We ran RPBE ΔSCF on r2SCAN+rVV10 geometries on a surface Pt atom (bonded to 9 Pt, and to Al of the adsorbate; 0.1 Å above the adsorbate-free surface's top heavy atom; one of 2 alike) beside the adsorbed product of the step AlMe2(OiPr) → AlMe(OiPr)* + Me* on adsorbate-free Pt(111) (coverage 0.94 × 10¹⁴ cm⁻²) (remark: its lab check passed, but had no case like this; the program warned about the relaxation's electronic state; the product may have lower forms) and found that its core-level Pt 4f7/2 binding energy (from the Fermi level, calibrated to one measured line) is 71.04 eV and its core-level Pt 4f7/2 binding-energy shift (relative to the substrate's own line) is -0.03 eV.
When a C atom (in a molecule with no bond to the surface; bonded to 3 H and C) of intact adsorbed SiMe3(OEt) on Ru(0001), with a quarter layer of O in hcp hollows (2×2) (coverage 0.99 per nm²) is calculated with RPBE ΔSCF on r2SCAN+rVV10 geometries (remark: its lab check passed, but had no case like this), the core-level C 1s binding energy (from the Fermi level, calibrated to one measured line) is 284.39 eV.
When an O atom (neighbours Ga at 1.89 Å (which has 5 O), Zn at 1.96 Å (3 O), Zn at 1.97 Å (4 O), Zn at 2.02 Å (4 O); 2.76 Å from the defect) at an O vacancy holding one H (charge +1; as H on metal; the missing O was bonded to 1 Ga and 2 Zn; nearest metals Ga at 1.7 Å, Zn at 1.9 Å, Zn at 3.3 Å, Zn at 3.3 Å and Ga at 3.3 Å) in amorphous Ga-Zn-O with Ga:Zn = 1:2 is calculated with LAK ΔSCF on r2SCAN geometries (remark: not checked against measurements; a learned potential made the glass; without the cell's charged background, about 0.2 eV higher per unit of positive charge), the core-level O 1s binding-energy shift (relative to its element's mean in the defect-free film) is 0.04 eV.
When an O atom (bonded to 2 In and 2 Zn at 1.98 to 2.23 Å) in amorphous In-Zn-O with In:Zn = 1:3 (undefected host, quenched structure no. 7) is calculated with r²SCAN (remark: such values missed their lab check; a learned potential made the glass), the quadrupole coupling C_Q of ¹⁷O is 2.03 MHz and the field-gradient asymmetry η is 0.48.
We ran r2SCAN+rVV10 on w-GaN with Ca at 18.8% of the metal sites and charge-balancing vacancies at 6.25% of the N sites (zero pressure, one Ga$_{39}$Ca$_{9}$N$_{45}$ SQS) and found that its density is 5.226 g/cm³, its effective polar phonon frequency (perpendicular to c) is 484 cm-1 and its effective polar phonon frequency (along c) is 449 cm-1.
When the Mg-N pair (Mg$_{\mathrm{Al}}$–N$_{\mathrm{O}}$) in alpha-Al$_{2}$O$_{3}$ [R$\bar{3}$c, no. 167] (charge +1, spin 1/2, about C1 symmetry, nucleus: Mg with 5 O at 1.85 to 2.22 Å and 1 N at 2.15 Å, part of the defect, 2.15 Å from the atom with the most spin) is calculated with HSE (remark: the isotropic part lacks core polarization), the isotropic ²⁵Mg hyperfine coupling a is 2.64 MHz and the axial ²⁵Mg hyperfine coupling b (A∥ = a + 2b) is -0.48 MHz.
We ran HSE06 on r2SCAN+rVV10 geometries on wurtzite AlN alloyed with Zn and Ti at 16.7% and 16.7% of the cation sites, respectively ((0001) film, equibiaxial strain +3%, one SQS realization (Al$_{32}$Zn$_{8}$Ti$_{8}$N$_{48}$), lowest unconstrained path found for polarization switching in 48 f.u.) (remark: not checked against measurements) and found that its switching barrier is 65.0 meV per formula unit.
We ran HSE06 ΔSCF on r2SCAN+rVV10 geometries on a surface Ga atom (bonded to 3 O, and to I of the adsorbate; 0.2 Å above the adsorbate-free surface's top heavy atom) beside reacted SiH2I2 (split into SiH2 (on O) and 2 × I (on Ga)) on bare β-Ga2O3(010) (coverage 0.73 per nm²) (remark: its lab check passed, but had no case like this; the surface is metastable, as it has a lower form; its calibration, in a metal, may not carry over; other products may be lower) and found that its core-level Ga 2p3/2 binding energy (from the vacuum level of the adsorbate-free surface, calibrated to one measured line) is 1122.93 eV.
When the surface reaction cyclo[C(CHCH$_{2}$)CHCHCHCH]* -> cyclo[C(CHCH)CHCHCHCH]* + H* on mixed Ni–Si-terminated NiSi(010) (cell setting with b < a < c) is calculated with rev-vdW-DF2 (remark: this method missed its lab check), the activation barrier from the adsorbed reactant is 1.72 eV.
When an ordered monolayer of the amine C8H19N (R-NH2 → RNH2*, R = octyl) on bare rutile GeO2(110) (2.8 molecules per nm², 1 per cell) is calculated with rev-vdW-DF2 (remark: not checked against measurements; sensitive to the slab's thickness), the reaction energy per molecule (from the uncoated surface and the gas, negative if favourable) is -2.41 eV and the reaction energy per area (from the uncoated surface and the gas, negative if favourable) is -6.7 eV/nm².
We ran HSE on the C-N pair (C$_{\mathrm{Si}}$–N$_{\mathrm{C}}$) in 3C-SiC [F$\bar{4}$3m, no. 216] (3C polytype, charge 0, spin 1/2, about C3v symmetry, nucleus: C with 4 Si at 1.88 to 1.89 Å, 4.39 Å from the atom with the most spin, mean of 3 alike) and found that its isotropic ¹³C hyperfine coupling a is 26.6 MHz, its axial ¹³C hyperfine coupling b (A∥ = a + 2b) is 0.95 MHz, its net spin on the atom (in its Voronoi cell) is 0.013 electrons, its net s spin on the atom (in its PAW sphere) is 0.004 electrons and its net p spin on the atom (in its PAW sphere) is 0.005 electrons.
We ran r²SCAN on an In atom (bonded to 6 O; 3.84 Å from the defect) at an O vacancy holding two H (charge +2; as one H on metal and a hydroxyl; the missing O was bonded to 4 In; nearest metals In at 2.1 Å, In at 2.2 Å, In at 2.5 Å, In at 2.6 Å and Ga at 3.6 Å) in amorphous In-Ga-O with In:Ga = 2:1 (remark: not checked against measurements; a learned potential made the glass; without the cell's charged background, about 0.2 eV higher per unit of positive charge; with the core hole its sign may differ) and found that its initial-state In 1s binding-energy shift (relative to its element's mean in the defect-free film) is -0.25 eV and its initial-state In 1s binding-energy shift (relative to the same atom without the defect) is 0.03 eV.
When Sn-for-Ni substitution in amorphous Ni$_{60}$Nb$_{40}$ (unweighted average over sites) is calculated with PBEsol on r2SCAN geometries (remark: not checked against measurements; a learned potential made the glass; only 1 site gave a value; sites were chosen for an easy hop of the host's atom), the binding energy to a neighbouring Ni vacancy (positive if they attract) is 0.29 eV and the barrier to hop into a neighbouring Ni vacancy is 0.17 eV.
We ran HSE on the Ca-Cl pair (Ca$_{\mathrm{Zr}}$–Cl$_{\mathrm{O}}$) in baddeleyite (ZrO$_{2}$) (charge -2, spin 1/2, on the O site with 3 Zr at a mean 2.09 Å, about C1 symmetry, nucleus: Zr with 6 O at 2.05 to 2.29 Å and 1 Cl at 2.47 Å, with the most spin) (remark: not checked against measurements) and found that its quadrupole coupling eQVzz/h of ⁹¹Zr is 29.1 MHz and its field-gradient asymmetry η is 0.89.
When the band of the bend of OH bonded to Si (mixed with the Si-O stretch of OH bonded to Si; the higher in wavenumber of 2 such; one mode per cell) at the reacting site after the step O-HfCl3* + HCOOH → O-HfCl2(O2CH)* + HCl (earlier: HfCl4 binds at O-H and loses Cl as HCl) on (101) surface of α-cristobalite SiO$_{2}$ with 4.9 Q³ silanols/nm² (cell area 1.6 nm²) is calculated with r2SCAN+rVV10 (remark: not checked against measurements; the product may have lower forms), the infrared intensity (per cell, field normal to the surface) is 0.1 km/mol.
When interstitial N in wurtzite AlN [P63mc] (charge -3, Cs symmetry, local vibrational mode: the only one found about its light atoms, mainly a stretch of Al-N) is calculated with r²SCAN, the isotope shift of the harmonic wavenumber (¹⁵N in place of ¹⁴N at the defect's N) is -8.6 cm-1.
When the In-H pair (In$_{\mathrm{Hf}}$–H$_{\mathrm{i}}$) in monoclinic HfO$_{2}$ (charge +1, spin 1/2, about C1 symmetry, nucleus: In with 6 O at 2.07 to 2.33 Å, part of the defect, 2.51 Å from the atom with the most spin) is calculated with r2SCAN on HSE06 geometries, the quadrupole coupling eQVzz/h of ¹¹⁵In is 136 MHz and the net spin on the atom (in its Voronoi cell) is 0.001 electrons.
When the reaction Mo((CH3)3CN)2(N(CH3)2)* → Mo((CH3)3CN)2* + N(CH3)2* on Mo/Si-terminated tetragonal MoSi2(110) is calculated with r2SCAN+rVV10//rev-vdW-DF2 (remark: this method puts whole depositions too far uphill), the reaction energy (each species adsorbed separately) is -0.07 eV.
We ran r²SCAN on an In atom (bonded to 5 O; 2.74 Å from the defect) at interstitial H (charge -1; as a hydroxyl; nearest metals Zn at 2.3 Å, In at 2.5 Å, In at 2.7 Å, In at 2.8 Å and In at 2.9 Å) in amorphous In-Zn-O with In:Zn = 2:1 (remark: not checked against measurements; a learned potential made the glass; it may ionize in a larger cell; metals trap two of the electrons, and in HSE06 such forms are almost never as stable as charge +1; without the cell's charged background, about 0.2 eV higher per unit of positive charge; with the core hole its sign may differ) and found that its initial-state In 1s binding-energy shift (relative to its element's mean in the defect-free film) is 0.05 eV and its initial-state In 1s binding-energy shift (relative to the same atom without the defect) is -0.05 eV.
We ran PBEsol + Landauer transport on Co on Si sites of the (101) twin boundary in the C54 polymorph of TiSi$_{2}$ (coverage of 1.24 solute atoms per nm², with c the longest axis and a the shortest) (remark: the same calculation in r2SCAN missed its lab check on pure metals' clean boundaries; what a magnetic solute adds depends strongly on the functional; the functionals differ on the solute's moment; may not be converged) and found that its specific resistance added to the clean boundary's is 0.157 fΩ m², its specific resistance is 1.13 fΩ m², its mean electron reflection probability is 42.0 % and its Landauer conductance per area is 0.3729 ×10¹⁵ S/m².
We ran optB86b-vdW on r2SCAN geometries on vacancy-assisted Ca migration in WC [P$\bar{6}$m2, no. 187] (substitutional on the W site, paired with V_W) (remark: the same calculation in r2SCAN missed its lab check; may not be converged with the cell's size) and found that its activation energy of diffusion at a fixed vacancy concentration is 2.91 eV.
When Ca migration by the vacancy mechanism in ScAl [Pm-3m] (starting from Ca on Al's site and a vacancy of Al, whose lowest pair has Ca moved to Sc's site) is calculated with optB86b-vdW on r2SCAN geometries (remark: not checked against measurements; the host rearranges differently round the pair and the lone vacancy), the solute-vacancy binding energy (positive if they attract) is 0.33 eV.
When B on Si's site next to Y on Hf's site in HfSiO4 [I41/amd] (charge -1, spin 1/2, about Cs symmetry, nucleus: O with 1 B at 1.49 Å and 2 Hf at 2.21 to 2.45 Å, 2.04 Å from the atom with the most spin) is calculated with HSE (remark: the sign means little, as η is near 1), the quadrupole coupling eQVzz/h of ¹⁷O is 9.06 MHz and the field-gradient asymmetry η is 0.93.
When a single Rh adatom at a B step (with a triangular microfacet), with In in every second site of its edge, of Rh(111) is calculated with RPBE (remark: the same calculation in r2SCAN+rVV10 missed its lab check on barriers; the adatom is metastable, as it's lower once it enters or rearranges the surface; the added element's arrangement is assumed), the Ehrlich-Schwoebel barrier by exchange (descent saddle less terrace saddle) is 0.038 eV.
We ran HSE06 on r2SCAN geometries on a Ga atom (bonded to 4 O; 3.33 Å from the defect) at an O vacancy (charge 0; the missing O was bonded to 3 Ga; nearest metals Ga at 1.4 Å, Ga at 1.7 Å, Ga at 2.0 Å, Ga at 3.3 Å and Ga at 3.7 Å) in amorphous In-Ga-Zn oxide (In:Ga:Zn = 1:4:1) (remark: such values missed their lab check; a learned potential made the glass; includes a lasting rearrangement of the glass) and found that its quadrupole coupling C_Q of ⁷¹Ga is -17.7 MHz.
We ran HSE06 on r2SCAN geometries on wurtzite CdS (P63mc) with I on 6.25% of the S sites (1.2×10²¹ cm⁻³) (periodic array of neutral dopants, at the undoped r2SCAN+rVV10 lattice, no spin-orbit coupling) (remark: not checked against measurements) and found that its number of free electrons per dopant is 1 and its calculated band gap of the undoped host is 2.215 eV.
We ran binary-encounter-Bethe (BEB) theory on G0W0 levels//ωB97X-D3(BJ) on gaseous PtOF (name: fluorooxoplatinum) (remark: not checked against measurements; a ground state's spin is unsure) and found that its total electron-impact ionization cross section at 12 eV is 0.0779 Å², its total electron-impact ionization cross section at 15 eV is 0.806 Å², its total electron-impact ionization cross section at 20 eV is 2.59 Å², its total electron-impact ionization cross section at 30 eV is 5.18 Å², its total electron-impact ionization cross section at 50 eV is 7.57 Å² and its total electron-impact ionization cross section at 70 eV is 8.35 Å².
We ran r²SCAN on Ca on Si's site in Ni3Si [Pm-3m] (remark: not checked against measurements) and found that its solution energy (against bulk Ca and bulk Si) is 3.37 eV.
We ran PBEsol on r2SCAN geometries on an extra Ir atom in amorphous In2O3 (charge -1, Fermi level at mid-gap, mean over cells' lowest sites) (remark: not checked against measurements; a learned potential made the glass) and found that its solution energy (against bulk Ir) is 1.79 eV and its solution energy (against a free Ir atom) is -6.59 eV.
We ran DFT-LDA on a bilayer of GaSe-type GaInS2 (S-In-Ga-S from the bottom) on SnS2 sliding from AbC AccA to AbC BaaB stacking (stacking written from the bottom layer up, anion sites capitalized, lattice mismatch fully accommodated by strain) (remark: not checked against measurements) and found that its peak interlayer shear stress (out of AbC AccA stacking) is 402 MPa.
We ran r2SCAN-D4//ωB97X-D3(BJ) on the homogeneous gas-phase protolytic reaction between Mo(NH$_{2}$)$_{2}$F$_{4}$ and NH$_{3}$ producing Mo(NH$_{2}$)$_{3}$F$_{3}$ and HF (remark: the same calculation in ωB97M-V missed its lab check on transition metals' reaction enthalpies) and found that its reaction enthalpy at 298 K is 43.3 kJ/mol.
When the reaction ScCp2Cl* → ScCp2* + Cl* on Al/Sc-terminated Al3Sc(111) precovered with 6.9 Cl per nm² (surface cell area 2.03 nm²) is calculated with harmonic transition-state theory on rev-vdW-DF2 (remark: this method missed its lab check on clean surfaces' barriers; the barrier may be too high, as the path starts above the reactants' lowest state; any barrier to entering the layer is left out; may be too fast, as any rise to the separated fragments isn't counted), the log10 of the reaction probability per collision from the gas (300 °C, if the layer doesn't block it) is -4.1.